L12 Pt3Al, (111) plane strained biaxially by +2%
functional: GW (G0W0 from PBEsol)
density of states within about 0.2 eV of the Fermi level: 0.564 states/eV per atom
mean Fermi velocity: 3.827 10⁵ m/s